Computed values

La₄SbP₂Te in #10 by DFT (LDA) => ΔEf -1.56 eV/atom
Sn3VS3Se5 in P3m1 by rev-vdW-DF2 => V/N 22.6 Å³ per atom